Calculated properties

(100)-oriented Ta5Au surface in Cmmm, 5.1 Å thin film by HISS → calculated electronic band gap 0.00 eV
Nb2MoN3 in P-6m2, neutral molybdenum-site vacancy (VMo), 48-site supercell by HISS → electronic DOS in a window of about ±0.4 eV centered on the Fermi energy 0.210 states/eV per atom